Simulation summary

crystal, symmetry, functional, F K-edge linear dichroism [Mb], BSE core-exciton binding energy of the first F K-edge peak [eV]
NF₃, No. 173, BSE on r²SCAN, 2.86, 8.5